DFT results

Calculations on GaSb (F-43m) with Ge on 6.25% of the Ga sites (1.1×10²¹ cm⁻³) (periodic array of neutral dopants, at the undoped r2SCAN+rVV10 lattice, no spin-orbit coupling) with HSE06 on r2SCAN geometries (remark: not checked against measurements) yield a conduction band energy at the L point with respect to the CBM in the pristine host of 0.178 eV, a dopant-induced change in the L-valley offset from the conduction band edge of 0.171 eV, a conduction valley offset ΔEΔ from the band edge at k/kX = 0.81 in the undoped crystal of 0.527 eV and a Δ-valley shift with respect to the CB edge due to doping (valley at 0.81 of Γ→X) of 0.094 eV.

Calculations on bulk SiGe (F-43m) in which 1.56% of the germanium sites are occupied by lead (impurity density 3.7×10²⁰ cm⁻³) (periodically doped ordered alloy, neutral impurities, r2SCAN cell parameters from before doping, excluding SOC) with LAK on r2SCAN geometries (remark: not checked against measurements) yield a conduction band energy at the L point with respect to the CBM in the pristine host of 0.451 eV and a dopant-induced change in the L-valley offset from the conduction band edge of -0.022 eV.

Calculations on ZnTe (F-43m) with Ga on 1.56% of the Zn sites (2.8×10²⁰ cm⁻³) (periodic array of neutral dopants, at the undoped r2SCAN+rVV10 lattice, no spin-orbit coupling) with LAK on r2SCAN geometries (remark: not checked against measurements) yield a conduction band energy at the L point with respect to the CBM in the pristine host of 0.255 eV.

With HSE06 on r2SCAN geometries, we obtain for SiGe (F-43m) with Se on 3.12% of the Ge sites (7.3×10²⁰ cm⁻³) (ordered alloy, periodic array of neutral dopants, at the undoped r2SCAN lattice, no spin-orbit coupling) (remark: not checked against measurements; its carriers are neither clearly free nor bound) a conduction band energy at the L point with respect to the CBM in the pristine host of 0.427 eV.

Calculations on bulk GaP (F-43m) in which 1.56% of the gallium sites are occupied by beryllium (impurity density 3.9×10²⁰ cm⁻³) (periodic dopants in the neutral charge state, lattice vectors of the r2SCAN-relaxed undoped host, spin-orbit effects omitted) with LAK on r2SCAN geometries (remark: not checked against measurements) yield a conduction band energy at the L point with respect to the CBM in the pristine host of 0.229 eV, a dopant-induced change in the L-valley offset from the conduction band edge of -0.004 eV, a conduction valley offset ΔEΓ from the band edge (undoped host) of 0.660 eV and a dopant-induced change in the offset of the zone-center conduction valley from the band edge of -0.006 eV.